* Rb$_{2}$Ta$_{2}$O$_{3}$F$_{6}$ (P$\bar{3}$m1, #164): HSE06 calculated minimum direct band gap 5.55 eV, crystallographic density D$_{x}$ 5.10 g/cm3
* BaZn3P3 (Pm-3n): r²SCAN atomic volume 21.4 Å^3/atom
* Tl2PdI4 (P21/c): r2SCAN+rVV10 net magnetic moment μ 0.00 Bohr magnetons per atom
* Ti$_{2}$Cl (R$\bar{3}$m, #166): r2SCAN+rVV10 (remark: the magnetic order is undecided) net magnetic moment μ 0.08 Bohr magnetons per atom